{"compound": "amorphous HfO2 with 6.7×10¹⁴ OH/cm²", "system": "reaction O-H* + HfCp(NMe2)3 → O-Hf(C5H5)(NMe2)2* + HNMe2 (HfCp(NMe2)3 = (cyclopentadienyl)tris(dimethylamido)hafnium) at a full inhibitor layer of methanethiol (bound by MeSH + OH* → CH3S* + H2O; 3.3 per nm²), 1.19 nm² periodic slab model", "method": "r2SCAN+rVV10", "remark": "a spectator ligand has slipped on or left its metal; one patch of a glass that a learned potential made", "d(H–N) of the reacting pair at the TS [Å]": 1.60, "d(Hf–O) of the reacting pair at the TS [Å]": 3.33, "d(O–H) of the reacting pair at the TS [Å]": 1.08, "d(Hf–N) of the reacting pair at the TS [Å]": 2.21}
{"compound": "amorphous SiO2 with 4.1×10¹⁴ OH/cm²", "system": "reaction [C7H17NO2Si]H* + Hf(NMe2)4 → [C7H17NO2Si]Hf(NMe2)3* + HNMe2 (Hf(NMe2)4 = tetrakis(dimethylamido)hafnium) at a full inhibitor layer of (3-aminopropyl)triethoxysilane (bound by APTES + H* → SiC7H18NO2* + C2H6O; 1.4 per nm²), 1.45 nm² periodic slab model", "method": "r2SCAN+rVV10", "remark": "one patch of a glass that a learned potential made; the slab has a lower form", "shorter reacting H–N bond distance at the saddle point [Å]": 1.29, "longer of the two H-N distances involved in the reaction at the transition state [Å]": 1.30, "shorter reacting Hf–N bond distance at the saddle point [Å]": 2.29, "longer of the two Hf-N distances involved in the reaction at the transition state [Å]": 2.31}